First-principles data

compound & space group & system & method & remark & result & experiment \\
\hline
Ge7Si3C4 & Cm & neutral Ge interstitial, 42-atom cell & DFT (LDA) & - & density of states N(E) averaged over approximately E$_F$ ± 0.4 eV 0.166 states/eV per atom & - \\
monoclinic Sn$_2$Mn$_6$CN & #12 & - & hybrid DFT (HSE06) & doubtful: it relaxed to a cell whose proportions differ from the given one's by over 8% & volume per atom 16 Å³ per atom & - \\
tetragonal GaPdHf$_4$ & #124 & In on the Pd site, 1-in-4 replacement & PET-OMat-S (machine-learned potential) & - & ΔE$_{sub}$ 1.7 eV & - \\
orthorhombic InNa$_5$O$_4$ & #59 & - & PBEsol+D3(BJ) & - & calculated lowest direct band-gap energy E$_{dir}$ 1.885 eV & - \\
TiS$_3$ & - & atomically thin sheet & TASK & - & valence band maximum below the vacuum level 5.5 eV & - \\
rhombohedral BiCa$_2$S & #166 & (11-20)-oriented surface, d$_{slab}$ = 6.0 Å & r2SCAN+SOC & - & E$_{vac}$ − E$_F$ 3.1 eV & - \\
rhombohedral HfCaN$_2$ & #166 & - & MS0 & - & volume per atom 13 Å³ per atom & - \\
Ba2Ti5O9 & P4/mmm & neutral O vacancy (site 1 of 4), 32-atom cell, from the pure elements & SevenNet-l3i5 (machine-learned potential) & - & defect formation enthalpy ΔH$_f$ 6.2 eV & - \\
rhombohedral Sc$_2$GeTe & #160 & (11-20)-oriented surface, d$_{slab}$ = 5.9 Å & MS-B86bl & - & density of states N(E) averaged over approximately E$_F$ ± 0.2 eV 0.585 states/eV per atom & - \\
SnTe3 & P4/nmm & (001) surface, 12.9 Å film & DFT (LDA) & doubtful & density of states N(E) averaged over approximately E$_F$ ± 0.2 eV 0.568 states/eV per atom & - \\
monoclinic Pt$_{10}$GeSi$_4$ & #12 & Cu on the Pt site (next to 1 Ge, 6 Pt and 3 Si), x_Cu = 10% & DFT-PBEsol & - & density of states N(E) averaged over approximately E$_F$ ± 0.4 eV 0.295 states/eV per atom & - \\
Ni5Al2Ge & C2/m & - & HISS & - & density of states N(E) averaged over approximately E$_F$ ± 0.4 eV 0.349 states/eV per atom & - \\
monoclinic Sn$_4$S$_3$SeTe$_4$ & #8 & - & hybrid DFT (HSE06) & - & density of states N(E) averaged over approximately E$_F$ ± 0.4 eV 0.222 states/eV per atom & - \\
Mg7In2Ga2 & C2/m & (100) surface, 3.4 Å film & hybrid DFT (HSE06) & - & density of states N(E) averaged over approximately E$_F$ ± 0.2 eV 0.518 states/eV per atom & - \\
MgGeP2 & I-42d & Ag substituting for Ge, 25% Ag & hybrid DFT (HSE06) & - & calculated largest energy gap near the Fermi level 0.942 eV; calculated energy gap between occupied and unoccupied states 0.000 eV & undoped MgGeP2 (sphalerite, F-43m): band gap 2.0 eV \\
tetragonal CuCo$_2$Ti & #123 & neutral missing Co atom, 32 atoms/cell & DFT-PBEsol & - & density of states N(E) averaged over approximately E$_F$ ± 0.4 eV 0.793 states/eV per atom; spin polarization P close to the Fermi level -44.19 %; M$_{tot}$ per cell 4.607 Bohr magnetons; largest single-site spin moment (m$_{max}$) 0.605 Bohr magnetons & - \\